Task: estimate the PBEsol result for Ta at the coincidence boundary between Ru (0001) and TiN (001) (one solute atom per 1.01 nm², matched at 16:11 surface cells, rotated by 4.3°, TiN strained by 3.1% and -0.2%) (remark: the same calculation in r2SCAN missed its lab check; an idealized interface, with no sites tried inside the TiN).
Answer: change in Griffith work of interfacial separation per solute atom (Rice-Wang, negative if embrittling), solute on the TiN fracture surface 5.17 eV

Task: estimate the r²SCAN+rVV10//rev-vdW-DF2 result for SiHCH2CHCH2* → SiCH2CHCH2* + H* on the Si-terminated NiSi2(111) surface (remark: the same calculation in rev-vdW-DF2 missed its lab check).
Answer: transition-state energy relative to the adsorbed reactant 0.88 eV

Task: estimate the ωB97M-V//ωB97X-D3(BJ) result for the gas-phase dissociative ionization e⁻ + NiPr2 → NiPr + iPr⁺ + 2 e⁻ (parent molecule: diisopropylaminyl radical) (remark: not checked against measurements).
Answer: thermodynamic threshold energy at 0 K 10.31 eV

Q: What does r²SCAN + harmonic transition-state theory give for a three-Ga-backed N dangling-bond trap near the HfO2-on-GaN(0001) interface (1.1 Å into the GaN from interface 2, the N face, (000-1), of GaN against HfO2, total charge 0, reaction: N• + H2 → N-H + H) (remark: one path at one site in one model; the released atom ends up bonded, not free; only H's modes are counted; no tunnelling; not checked against measurements)?
A: The ratio of reverse rate constants for H and D, kr(H)/kr(D), at 125 °C is 2.3 and the ratio of reverse rate constants for H and D, kr(H)/kr(D), at 400 °C is 1.8.

Task: estimate the scalar-relativistic r²SCAN result for an isolated neutral Co–Sr atom pair (lowest electronic state found, spin-unrestricted).
Answer: net number of unpaired electrons at 0.7 Å 1, net number of unpaired electrons at 0.8 Å 1, net number of unpaired electrons at 0.9 Å 1, net number of unpaired electrons at 1 Å 1, net number of unpaired electrons at 1.1 Å 1 and net number of unpaired electrons at 1.2 Å 1

Task: estimate the r²SCAN on HSE06 geometries result for Ga on Si's site next to N on O's site in alpha-quartz SiO2 [P3221] (charge -1, spin 1/2, about C1 symmetry, nucleus: O with 1 Si at 1.57 Å and 1 Ga at 1.81 Å, 2.96 Å from the atom with the most spin) (remark: in a test radical the isotropic part was over 25% off the all-electron value).
Answer: Fermi contact hyperfine coupling a_iso of ¹⁷O -7.67 MHz and b(¹⁷O) in A∥ = a + 2b -2.83 MHz

Q: What does PBEsol on rescaled r²SCAN geometries give for the C-O pair (interstitial C and O off-centre on a vacant Ir site) in Ir [Fm-3m, #225] (108-site supercell) (remark: not checked against measurements; may include binding to the vacancy beside O; the interaction reaches far, so further shells and periodic images may matter)?
A: The E_bind for the most energetically favourable geometry found (positive if bound) is 1.383 eV.

Task: estimate the LAK on r²SCAN geometries result for a Ga atom (bonded to 4 O; to 5 O without the defect; 3.74 Å from the defect) at an O vacancy holding one H (charge -1; as H on metal; the missing O was bonded to 2 In, 1 Ga and 1 Zn; nearest metals Zn at 1.6 Å, In at 2.0 Å, In at 2.7 Å, Ga at 3.3 Å and Zn at 3.4 Å) in low-density amorphous structure of InGaZnO4 at 5.53 grams per cubic centimetre (remark: such values missed their lab check; a learned potential made the glass; metals trap two of the electrons, and in HSE06 such forms are almost never as stable as charge +1; includes a lasting rearrangement of the glass).
Answer: ⁷¹Ga NMR quadrupolar coupling parameter C_Q 32.2 MHz

Q: What does HSE06 on r²SCAN+rVV10 geometries give for tetragonal P42/nmc Hf0.5Zr0.5O2 with Si substituting 6.25% of the cations (stress-free, one quasi-random Hf15Zr15Si2O64 cell) (remark: not checked against measurements; the tetragonal cell is distorted, and is tetragonal only on average)?
A: The highest occupied state relative to that of the ferroelectric Pca2_1 phase (anion alignment) is -0.09 eV and the CBM relative to the polar Pca21 phase's CBM, anion-aligned is 0.10 eV.

Q: What does ωB97X-D3(BJ) give for gaseous InMe2(GeH3)⁺ (doublet, cation of: (germyl)dimethylindium)?
A: The Hirshfeld charge on In is 0.72 e, the Hirshfeld group charge of each methyl ligand is -0.02 e, the Hirshfeld charge on the germyl ligand is 0.32 e, the Hirshfeld Nα − Nβ for the In atom is 0.23, the spin population (Hirshfeld) of each Me ligand is 0.07 and the Hirshfeld spin population on the germyl ligand is 0.64.

Q: What does DD-RSH-CAM give for the Ru_Al defect in AlN?
A: The dNN(Ru–N) at q = +3 is 1.84 Å, the off-centre displacement of the Ru atom at charge +3 is 0.05 Å, the dNN(Ru–N) at q = +2 is 1.85 Å, the off-centre displacement of the Ru atom at charge +2 is 0.11 Å, the dNN(Ru–N) at q = +1 is 1.93 Å and the off-centre displacement of the Ru atom at charge +1 is 0.13 Å.

Q: What does rev-vdW-DF2 give for the reaction Si2* → 2 Si* on Si-terminated TaSi2(10-12) (remark: not checked against measurements; the surface itself rearranges)?
A: The reaction energy with each species adsorbed separately is 0.32 eV.

Task: estimate the r²SCAN+rVV10 result for a ferroelectric Pca2_1 HfO2(001) film sandwiched between W(110) electrodes under short-circuit conditions (8 cation planes thick, bcc W strained to fit the film, abrupt single-domain model, polarization counted from cubic fluorite, at the interface that the polarization points away from) (remark: not checked against measurements).
Answer: area-normalised count of contacts from film oxygen to electrode tungsten 19.1 per nm², smallest interatomic separation between film-side O and electrode-side W 2.06 Å, avg. contact length, film O to electrode W 2.18 Å, area-normalised count of contacts from film hafnium to electrode tungsten 28.0 per nm², smallest interatomic separation between film-side Hf and electrode-side W 2.92 Å and avg. contact length, film Hf to electrode W 3.43 Å

Q: What does PBEsol ΔSCF on r²SCAN geometries give for P on Al's site in α-Al2O3 [R-3c] (charge +2, atom: Al with 6 O at 1.81 to 2.03 Å, 2.7 Å from the defect) (remark: such values missed their lab check, which had only other elements)?
A: The binding-energy shift of the Al 2p photoemission peak from its position in the defect-free material is 0.97 eV.

Q: What does HSE06 on r²SCAN+rVV10 geometries give for the tetragonal P42/nmc phase of HfO2 with Al (6.25% of cation sites) and Sc (6.25% of cation sites), charge-balanced by vacancies on 3.12% of the O sublattice (stress-free, one quasi-random Hf28Al2Sc2O62 cell) (remark: not checked against measurements; the tetragonal cell is distorted, and is tetragonal only on average)?
A: The calculated band gap Eg (counting any defect levels) is 6.0 eV.

Q: What does r²SCAN+rVV10 give for vacancy-compensated Y-doped Pca2₁ ZrO2 (Y on 6.25% of cation sites, vacancies on 1.56% of O sites) with the dopants filling adjacent cation planes normal to b in turn (stress-free, Zr30Y2O63 cell, uniform polarization reversal with the polar and spacer layers swapping roles)?
A: The mean anion–cation relative displacement is 0.530 Å and the mean effective charge of an anion over its switching displacement is -1.97 e.

Task: estimate the LDA result for P42/nmc-phase HfO2 with 25% Zr on the cation sublattice, dopants filling neighbouring cation planes one by one, the planes normal to the b axis of the polar phase (stress-free, Hf24Zr8O64 cell) (remark: the same calculation in r2SCAN+rVV10 missed its lab check; functionals disagree widely).
Answer: orientationally averaged static dielectric constant, clamped cell 51.0, minimum principal static dielectric constant (clamped, constant strain) 18.7, intermediate principal clamped static permittivity ε^S 65.7 and largest principal low-frequency dielectric constant, clamped (fixed strain) 68.4

Q: What does RPBE give for Ti diffusion along the Σ5(310)[001] symmetric tilt GB in bcc Mo (remark: the same calculation in r2SCAN missed its lab check)?
A: The segregation energy relative to the most stable site in bulk Mo (negative = favourable) is 0.06 eV.

Task: estimate the r²SCAN+rVV10//rev-vdW-DF2 result for the reaction CHCHO* + O* → CHCO* + OH* on Rh(211) (remark: the same calculation in rev-vdW-DF2 missed its lab check; the slab's lower magnetic state isn't used).
Answer: barrier height from the separately adsorbed reactants 1.44 eV

Q: What does transition-state theory on PBE0-D3(BJ) give for the gas-phase reaction Zn(OtBu)2 + NH3 → Zn(NH2)(OtBu) + tBuOH (remark: not checked against measurements; the saddle lies below the separated products; the reactants first form a complex; the barrier from the reactants' complex may be much higher)?
A: The log10 k_eff (s⁻¹) per molecule at 100 Pa co-reactant pressure and 200 °C is 2.9, the log10 k_eff (s⁻¹) per molecule at 100 Pa co-reactant pressure and 300 °C is 2.8 and the log10 k_eff (s⁻¹) per molecule at 100 Pa co-reactant pressure and 400 °C is 2.7.

Task: estimate the rev-vdW-DF2 result for the reaction AlCl2F* → AlCl2* + F* on Al-terminated γ-TiAl(110) (remark: this method missed its lab check).
Answer: transition-state energy relative to the adsorbed reactant 0.59 eV and saddle-point energy with respect to the gaseous reactant -1.53 eV

Q: What does ωB97M-V/SMD//B3LYP-D4 give for aqueous Si-Br hydrolysis on post-halogen-etch Si (SiH2(SiH3)-Br cluster) with H3O⁺ as the acid (3 further explicit waters, etchant at 1 mol/L, associative path) (remark: this method missed its lab check; no saddle was found, so a constrained structure stands in for it; probably too high, as the hydronium must stay beside the bond)?
A: The relative Gibbs energy of TS1 (Si-O formation, 25 °C, separated reactants taken as zero) is 54.4 kJ mol⁻¹.

Task: estimate the PBE0-D3(BJ)/SMD//B3LYP-D4 result for the aqueous cleavage of the Sn-O bond of Sn(OH)3-OSn(OH)3 (a cluster model of SnO2) by HBr (3 further explicit waters, etchant at 1 mol/L, its parts already together, a path on which the metal first binds the new group) (remark: this method missed its lab check; includes the metal's uptake of water; the metal may hold too few waters; forms with a further bridge, which can be much lower, were left out).
Answer: Gibbs energy change ΔG for forming the prereaction complex from the separated reactants at 25 °C -74.0 kJ mol⁻¹, Gibbs free energy of the first transition state (Sn-Br bond formation and H transfer) relative to the separated reactants at 25 °C -50.2 kJ mol⁻¹, Gibbs free energy of the intermediate (bond intact, new non-water ligand on the metal) relative to the separated reactants at 25 °C -112.1 kJ mol⁻¹, free energy of the second transition state (Sn–O bond breaking) relative to the isolated reactants at 25 °C -68.2 kJ mol⁻¹ and Gibbs free energy of the product complex relative to the separated reactants at 25 °C -73.4 kJ mol⁻¹

Task: estimate the transition-state theory on optB88-vdW//r²SCAN+rVV10 (no better than guessing on published processes) result for the initial uptake of tricarbonyl(trimethylenemethane)ruthenium after the inhibitor pentanenitrile (100 Pa; a full layer wherever it stays) on clean ruthenium (0001) versus OH-terminated amorphous SiO2 (4.1 OH/nm²) (precursor at 10 Pa) (remark: r2SCAN+rVV10 missed its lab check on sticking probabilities; first steps on ideal surfaces, not a film's selectivity; one patch of a glass that a learned potential made; the limits are for a further step that takes 1 s or no time; the reference surface relaxed to a lower form; the slab has a lower form; this approach missed its lab check on selectivity; uptake on Ru(0001) is rough).
Answer: lower limit of log10 of the uptake-rate ratio Ru(0001)/SiO2 at 350 °C 4.8 and orders of magnitude by which uptake on Ru(0001) is faster than on SiO2 at 350 °C, upper limit 8.7